First-principles data

- gas-phase dissociative ionization e⁻ + AsH(NEtMe)2 → AsH(NEtMe) + NEtMe⁺ (rearranged) + 2 e⁻: r2SCAN-D4//ωB97X-D3(BJ) (remark: not checked against measurements) minimum energy thermochemically required for the reaction at 0 K 7.34 eV
- gas-phase dissociative electron attachment e⁻ + Zr(SiH3)(NMe2)3 → Zr(SiH3)(NMe2)2⁻ + NMe2: r2SCAN-D4//ωB97X-D3(BJ) (remark: not checked against measurements) minimum energy thermochemically required for the reaction at 0 K 3.15 eV
- gas-phase dissociative ionization e⁻ + Ge(OH)(OtBu) → Ge(OtBu) + OH⁺ + 2 e⁻: CCSD(T)//ωB97X-D3(BJ) (remark: not checked against measurements) minimum energy thermochemically required for the reaction at 0 K 17.48 eV
- gas-phase dissociative electron attachment e⁻ + CrCpF → CrCp + F⁻: PBE0-D3(BJ)//ωB97X-D3(BJ) (remark: not checked against measurements) minimum energy thermochemically required for the reaction at 0 K 2.35 eV
- gas-phase ion-pair formation e⁻ + MoCpH(CO) → MoH(CO)⁺ + Cp⁻ + e⁻: CCSD(T)//ωB97X-D3(BJ) (remark: not checked against measurements; some of this molecule's thresholds have a large triples correction) minimum energy thermochemically required for the reaction at 0 K 9.49 eV
- gas-phase dissociative attachment (e + MoCl5(NiPr2) → NiPr2 + MoCl5⁻): PBE0-D3(BJ)//ωB97X-D3(BJ) (remark: not checked against measurements) minimum energy thermochemically required for the reaction at 0 K -3.01 eV
- fragmentation of the vapor-phase pyridine complex AlCl3(C5H5N) on electron capture into Cl⁻ and AlCl2(C5H5N), py: pyridine: CCSD(T)//ωB97X-D3(BJ) (remark: not checked against measurements) minimum energy thermochemically required for the reaction at 0 K 1.84 eV
- gas-phase dissociative electron attachment e⁻ + PtHMe(cod) → PtHMe⁻ + cod, cod: 1,5-cyclooctadiene: PBE0-D3(BJ)//ωB97X-D3(BJ) (remark: not checked against measurements) minimum energy thermochemically required for the reaction at 0 K 1.78 eV
- the gas-phase dissociative ionization e⁻ + Cr(CO)5(SMe2) → Cr(CO)5⁺ + Me2S + 2 e⁻: B2GP-PLYP-D3(BJ)//ωB97X-D3(BJ) (remark: not checked against measurements; the double hybrid and the other functionals disagree; a ground state's spin is unsure) minimum energy thermochemically required for the reaction at 0 K 10.63 eV
- gas-phase ion-pair formation e⁻ + Nb(SiMe3)F4 → Nb(SiMe3)F3⁺ (rearranged) + F⁻ + e⁻: B2GP-PLYP-D3(BJ)//ωB97X-D3(BJ) (remark: not checked against measurements; a ground state's spin is unsure) minimum energy thermochemically required for the reaction at 0 K 9.08 eV
- gas-phase dissociative ionization e⁻ + TeH(NHtBu) → TeH + NHtBu⁺ (rearranged) + 2 e⁻: ωB97M-V//ωB97X-D3(BJ) (remark: not checked against measurements) minimum energy thermochemically required for the reaction at 0 K 6.82 eV
- gas-phase ion-pair formation e⁻ + ScCp2Br → ScCp2⁺ + Br⁻ + e⁻: PBE0-D3(BJ)//ωB97X-D3(BJ) (remark: not checked against measurements) minimum energy thermochemically required for the reaction at 0 K 6.23 eV
- gas-phase dissociative ionization e⁻ + GeCl2(OEt) → GeCl2 + OEt⁺ (rearranged) + 2 e⁻: CCSD(T)//ωB97X-D3(BJ) (remark: not checked against measurements) minimum energy thermochemically required for the reaction at 0 K 8.08 eV
- the gas-phase dissociative ionization e⁻ + Y(SMe)3 → Y(SMe)2 + SMe⁺ (rearranged) + 2 e⁻: B2GP-PLYP-D3(BJ)//ωB97X-D3(BJ) (remark: not checked against measurements) minimum energy thermochemically required for the reaction at 0 K 11.80 eV
- the gas-phase ion-pair formation e⁻ + PtCl2(cod) → PtCl2⁻ + cod⁺ + e⁻, cod: 1,5-cyclooctadiene: PBE0-D3(BJ)//ωB97X-D3(BJ) (remark: not checked against measurements) minimum energy thermochemically required for the reaction at 0 K 8.36 eV
- the gas-phase dissociative ionization e⁻ + MnCp(C2H4)(CO)2 → MnCp(CO)2⁺ + C2H4 + 2 e⁻: r2SCAN-D4//ωB97X-D3(BJ) (remark: not checked against measurements; the double hybrid and the other functionals disagree; a ground state's spin is unsure) minimum energy thermochemically required for the reaction at 0 K 8.60 eV
- gas-phase ion-pair formation e⁻ + WCl5(SMe) → WCl5⁻ + SMe⁺ (rearranged) + e⁻: ωB97M-V//ωB97X-D3(BJ) (remark: not checked against measurements; far from the other functionals) minimum energy thermochemically required for the reaction at 0 K 5.42 eV
- gas-phase dissociative electron attachment e⁻ + Ni(OH)(dmamp) → Ni(OH) + dmamp⁻, dmamp: 1-dimethylamino-2-methyl-2-propoxo: r2SCAN-D4//ωB97X-D3(BJ) (remark: not checked against measurements) minimum energy thermochemically required for the reaction at 0 K 2.77 eV
- gas-phase electron-impact dissociative ionization Mo(CO)3(NH3) + e⁻ → CO⁺ + Mo(CO)2(NH3) + 2e⁻: CCSD(T)//ωB97X-D3(BJ) (remark: not checked against measurements; a ground state's spin is unsure) minimum energy thermochemically required for the reaction at 0 K 16.51 eV
- gas-phase dissociative electron attachment e⁻ + Sn(Me-amd)2 → Sn(Me-amd)⁻ (rearranged) + Me-amd, Me-amd: N,N'-dimethylacetamidinato: r2SCAN-D4//ωB97X-D3(BJ) (remark: not checked against measurements; a ground state's spin is unsure) minimum energy thermochemically required for the reaction at 0 K 2.73 eV
- gas-phase dissociative ionization e⁻ + La(OH)(OiPr)2 → La(OH)(OiPr)⁺ + OiPr + 2 e⁻: ωB97M-V//ωB97X-D3(BJ) (remark: not checked against measurements) minimum energy thermochemically required for the reaction at 0 K 9.49 eV
- the gas-phase dissociative electron attachment e⁻ + GeCl3(NSi2H6) → GeCl3 + NSi2H6⁻: CCSD(T)//ωB97X-D3(BJ) (remark: not checked against measurements) minimum energy thermochemically required for the reaction at 0 K 0.99 eV
- gas-phase dissociative ionization e⁻ + Si(OMe)3(dmp) → Si(OMe)3 + dmp⁺ (rearranged) + 2 e⁻, dmp: 3-dimethylaminopropyl: B2GP-PLYP-D3(BJ)//ωB97X-D3(BJ) (remark: not checked against measurements) minimum energy thermochemically required for the reaction at 0 K 8.87 eV
- gas-phase dissociative ionization e⁻ + Sn(hmds)(OH) → Sn(OH)⁺ + hmds + 2 e⁻, hmds: bis(trimethylsilyl)amido: r2SCAN-D4//ωB97X-D3(BJ) (remark: not checked against measurements) minimum energy thermochemically required for the reaction at 0 K 10.12 eV
- gas-phase ion-pair formation e⁻ + GaCl(NMe2) → GaCl⁻ + NMe2⁺ (rearranged) + e⁻: CCSD(T)//ωB97X-D3(BJ) (remark: not checked against measurements) minimum energy thermochemically required for the reaction at 0 K 6.45 eV
- gas-phase ion-pair formation e⁻ + FeCp(OH) → FeCp⁺ + OH⁻ + e⁻: CCSD(T)//ωB97X-D3(BJ) (remark: not checked against measurements) minimum energy thermochemically required for the reaction at 0 K 9.52 eV
- gas-phase electron-impact dissociative ionization Pd(CO)3 + e⁻ → CO⁺ + Pd(CO)2 + 2e⁻: CCSD(T)//ωB97X-D3(BJ) (remark: not checked against measurements) minimum energy thermochemically required for the reaction at 0 K 14.66 eV
- gas-phase ion-pair formation e⁻ + InBr3(SMe2) → InBr2(SMe2)⁺ + Br⁻ + e⁻: CCSD(T)//ωB97X-D3(BJ) (remark: not checked against measurements) minimum energy thermochemically required for the reaction at 0 K 6.83 eV
- OAc-loss channel giving rearranged [Fe(OAc)2]⁻ in gas-phase DEA to Fe(OAc)3: B2GP-PLYP-D3(BJ)//ωB97X-D3(BJ) (remark: not checked against measurements; spin-contaminated) minimum energy thermochemically required for the reaction at 0 K 2.06 eV
- gas-phase ion-pair formation e⁻ + Nb(SiMe3)F4 → NbF4⁻ + SiMe3⁺ + e⁻: PBE0-D3(BJ)//ωB97X-D3(BJ) (remark: not checked against measurements) minimum energy thermochemically required for the reaction at 0 K 6.82 eV
- the gas-phase dissociative electron attachment e⁻ + SeCl(OtBu) → SeCl + OtBu⁻: ωB97M-V//ωB97X-D3(BJ) (remark: not checked against measurements) minimum energy thermochemically required for the reaction at 0 K 0.58 eV
- gas-phase dissociative electron attachment e⁻ + Ti(MeCp)H3 → Ti(MeCp)H2 + H⁻: PBE0-D3(BJ)//ωB97X-D3(BJ) (remark: not checked against measurements) minimum energy thermochemically required for the reaction at 0 K 1.70 eV